First-principles data

Within transition-state theory on r²SCAN+rVV10, the reaction O-H* + Hf(OtBu)4 → O-Hf(OtBu)3* + tBuOH (Hf(OtBu)4 = tetrakis(tert-butoxo)hafnium) at a full inhibitor layer of aniline (bound by aniline + OH* → C6H6N* + H2O; 4.2 per nm²) on amorphous HfO2 with 6.7 OH/nm² (1.19 nm² periodic slab, gas held at 10 Pa) (remark: not checked against measurements; a surface atom is drawn up, over an unknown barrier; an unconfirmed saddle; one patch of a glass that a learned potential made; with estimated vibrations) is found to have a log10 of the reverse rate constant in s⁻¹ (250 °C) of 10.4 and a log10 of the reaction probability per collision (250 °C) of -25.6.